Computed values

At the DFT-HSE06 level, Cl substituting for S in a sheet of SrS2O6 (7.14% Cl) shows a thickness between the outermost atoms of 3.643 Å, an average bond length at the dopant site (3 nearest neighbors) of 1.473 Å and a per-atom area change ΔA/A_0 of -1.284 %.

At the r2SCAN+D3(BJ) level, a sheet of HfTeHI (R3m) (3 layers) shows a thickness between the outermost atoms of 19.08 Å and an avg. interlayer spacing of 7.543 Å.

According to DFT-PBEsol, neutral sulfur on the antimony site (S_Sb) (site 2 of 2) in a sheet of Sb2S3 (antimony(III) sulfide) (30-atom cell) has a thickness between the outermost atoms of 3.015 Å, an average outward relaxation of the first-neighbor shell around the defect of -0.042 Å and a largest displacement of a host atom of 0.326 Å.

According to DFT-r2SCAN, a neutral B vacancy in a sheet of BSe (36-atom cell) has a thickness between the outermost atoms of 3.779 Å and a largest displacement of a host atom of 1.629 Å.